Calculated properties

gas-phase dissociative ionization e⁻ + GaMe(NEt2) → Ga(NEt2)⁺ + CH3 + 2 e⁻ / PBE0-D3(BJ)//ωB97X-D3(BJ) (remark: not checked against measurements) / thermodynamic energy threshold E_thr at 0 K: 8.22 eV
β-Ga2O3 (C2/m) with Nb on 2.5% of the Ga sites (9.5×10²⁰ cm⁻³), periodic array of neutral dopants, site beside 6 O, at the undoped r2SCAN lattice, site symmetry m, no spin-orbit coupling / TASK on r²SCAN geometries (remark: not checked against measurements; its carriers are neither clearly free nor bound) / doping-induced shift of the lowest majority-spin CBM sublevel: -0.139 eV / majority-spin spectral weight of the lowest CBM sublevel: 9 % / doping-induced shift of the second-lowest sublevel of the split conduction band edge (majority spin): 0.060 eV / spectral weight of the second-lowest level into which the conduction band edge splits (majority spin): 88 %
CHCCCH* → CHCCC* + H* on Ru(10-15) / RPBE//rev-vdW-DF2 / intrinsic activation energy of the surface step, from the adsorbed reactant: 0.85 eV / ETS relative to the gas-phase reactant: -2.80 eV
orthorhombic Hf0.5Zr0.5O2 between TiN(111) electrodes with 5.6 more O per nm², O atom (bonded to 3 Ti at 2.19 to 2.21 Å and 2 Zr at 2.32 to 2.39 Å; 3.0 Å from the defect's centre; 1.4 Å outside the electrode's outer plane that the polarization points away from) at C on O's site (1.4 Å outside the electrode's outer plane that the polarization points away from) in a stack / PBEsol ΔSCF on r²SCAN geometries (remark: atoms' shifts narrowly missed their lab check; one small model of the interface; the oxide has a head-to-head domain wall; the shift's zero is unsure by a few tenths of an eV) / core-level O 1s binding-energy shift (relative to the mean line 3 to 5.5 Å from the metal in the orthorhombic Hf0.5Zr0.5O2 without the defect): -0.44 eV / initial-state part of the O 1s shift (relative to the mean line 3 to 5.5 Å from the metal in the orthorhombic Hf0.5Zr0.5O2 without the defect): 0.17 eV / final-state (screening) part of the O 1s shift (relative to the mean line 3 to 5.5 Å from the metal in the orthorhombic Hf0.5Zr0.5O2 without the defect): -0.61 eV
amorphous InGaO_x (In/Ga = 1/2), O atom (bonded to 1 In and 2 Ga; 3.67 Å from the defect) at interstitial H (charge -1; as a hydroxyl; nearest metals Ga at 2.5 Å, In at 2.6 Å, Ga at 2.7 Å, In at 2.7 Å and In at 3.5 Å) / DFT-r2SCAN (remark: such values missed their lab check; a learned potential made the glass; metals trap two of the electrons, and in HSE06 such forms are almost never as stable as charge +1; includes a lasting rearrangement of the glass) / ¹⁷O C_Q: 4.56 MHz / electric field gradient asymmetry parameter: 0.73
silicon (100) surface in the 2×1 reconstruction with one hydrogen atom bonded to each dimer atom, surface Si atom (bonded to H and 2 Si, and to Cl of the adsorbate; level with the adsorbate-free surface's top heavy atom) beside reacted GaCl3 (inserted into a surface Si-Si bond), adsorbed at a surface density of 0.85 × 10¹⁴ per cm² / PBEsol ΔSCF on r²SCAN+rVV10 geometries (remark: its lab check passed, but had no case like this; other products may be lower) / binding energy Eb of the silicon 2p3/2 level with respect to the vacuum level of the surface without adsorbates (calibrated to one measured line): 105.17 eV / Si 2p3/2 BE shift from the substrate signal: 1.18 eV
one chromium atom on free-standing monolayer 1H-TaS2 with oxygen in place of one sulfur of the upper face, adatom arriving from the upper side, at its relaxed position / rev-vdW-DF2 (remark: the same calculation in r2SCAN+rVV10 missed its lab check) / z − z_mid, with z_mid the mid-plane of the sheet: 2.00 Å
low-density amorphous InGaZnO4 (5.24 g/cm³), O atom (bonded to 2 In and 2 Zn at 2.09 to 2.18 Å), pristine structure from quench run 4 / HSE06 on r²SCAN geometries (remark: such values missed their lab check; a learned potential made the glass) / ¹⁷O C_Q: 3.75 MHz
germanium (100) surface, initially bare with p(2×2) buckled dimers, with 9.4 × 10¹⁴ H atoms/cm² adsorbed, reaction 1/2 H2(g) → H(surface), in-plane supercell area: 1.28 nm2 / r²SCAN+rVV10 (remark: this method missed its lab check on metals; a rebuilt layer, which a real surface needn't reach) / mean energy of reaction for building up this coverage from zero: -0.44 eV / average reaction energy from 7.8 per nm² to this coverage: -0.02 eV
slab model of the tetragonal HfO2 (112) surface (P42/nmc, free-standing, 8 cation layers), indexing cell: 3.6 × 3.6 × 5.2 Å, adsorbate: O (as peroxide), coverage per face: 1 O per 36 Å² cell / one-shot HSE06 on r²SCAN+rVV10 orbitals and geometries (remark: not checked against measurements; the k-mesh can miss a band edge) / higher of the two faces' vacuum levels minus the valence band edge energy: 7.75 eV / lower of the two faces' vacuum levels minus the valence band edge energy: 6.69 eV / electron affinity (EA) at the higher-vacuum-level face: 3.24 eV / EA (lower-vacuum-level face): 2.17 eV / calculated electronic band gap (counting any surface states): 4.5 eV
gas-phase fragmentation of Pd(CO) into atomic palladium and CO / ωB97M-V//ωB97X-D3(BJ) (remark: not checked against measurements; unsure, as CCSD(T) disagrees) / dissociation energy at 0 K: 1.52 eV
4H-SiC (#186), (F(i) + O(C)) complex, 4H polytype, charge 0, spin 1/2, on the quasi-cubic site of C, about Cs symmetry, nucleus: C with 4 Si at 1.87 to 1.89 Å, 4.46 Å from the atom with the most spin, mean of 2 alike / PBEsol on HSE06 geometries / ¹³C Fermi contact term a: 34.2 MHz / dipolar part of the ¹³C hyperfine interaction, (A∥ − A_iso)/2: 0.88 MHz / net spin within the atom's Voronoi cell: 0.013 electrons
bare TiN(100), trichloro(propyl)silane adsorbed, 1.16 nm² cell / transition-state theory on optB88-vdW//r²SCAN+rVV10 (remark: not checked against measurements) / Arrhenius activation energy of molecular desorption at 250 °C: 1.71 eV / base-10 logarithm of the rate constant for desorption of the intact molecule in s⁻¹ at 150 °C: -1.7 / base-10 logarithm of the rate constant for desorption of the intact molecule in s⁻¹ at 250 °C: 2.2 / base-10 logarithm of the rate constant for desorption of the intact molecule in s⁻¹ at 350 °C: 4.9 / base-10 logarithm of the rate constant for desorption of the intact molecule in s⁻¹ at 450 °C: 6.7
RuAl(110) (clean surface), C atom (in CH3Zn; bonded to 3 H and Zn) of reacted ZnMe2 (split into CH3Zn (on Ru) and CH3 (on Al and Ru)), adsorbed at a surface density of 1.00 × 10¹⁴ per cm² / RPBE ΔSCF on r²SCAN+rVV10 geometries (remark: not checked against measurements; other products may be lower) / core-level C 1s binding-energy shift (relative to C bonded to 3 H and Zn in gaseous ZnMe2, after adding the adsorbate-free surface's work function): -1.90 eV
gas-phase ion-pair formation e⁻ + n-C5H12 → CH3CHCH2CH2CH3⁺ + H⁻ + e⁻, parent molecule: pentane / CCSD(T)//ωB97X-D3(BJ) (remark: not checked against measurements) / thermodynamic energy threshold E_thr at 0 K: 10.55 eV
gas-phase dissociation SnMe(vinyl) → Sn(vinyl) + CH3 / PBE0-D3(BJ)//ωB97X-D3(BJ) (remark: not checked against measurements) / dissociation energy at 0 K: 2.32 eV